Calculations on tetragonal Cs2O (P42/mnm) with r2SCAN yield a relative energy of the fluorite structure of -7 meV/atom. With r2SCAN, we obtain for tetragonal CaCl2 (P42/mnm) a relative energy of the fluorite structure of 44 meV/atom.